First-principles data

Sr6Cr2Ge3WO18 in P-3m1, No. 164, ion: H, by: interstitial, directions: 1
functional: a learned potential (on structures that it relaxed and DFT didn't)
ML-potential diffusion barrier for interstitial hydrogen along the most favourable path: 0.33 eV

NaGeTaO5 in C2/c, No. 15, ion: H, by: interstitial, directions: 1
functional: a learned potential (on structures that it relaxed and DFT didn't)
ML-potential diffusion barrier for interstitial hydrogen along the most favourable path: 0.90 eV

CaWO4 in I41/a, ion: H, by: interstitial, directions: 1
functional: a learned potential (on structures that it relaxed and DFT didn't)
ML-potential diffusion barrier for interstitial hydrogen along the most favourable path: 0.41 eV

lanthanum hafnium oxide pyrochlore, ion: H, by: interstitial, directions: 1
functional: a learned potential (on structures that it relaxed and DFT didn't)
ML-potential diffusion barrier for interstitial hydrogen along the most favourable path: 0.50 eV

CrVO4-type iron(III) vanadate, ion: H, by: interstitial, directions: 1
functional: a learned potential (on structures that it relaxed and DFT didn't)
ML-potential diffusion barrier for interstitial hydrogen along the most favourable path: 0.32 eV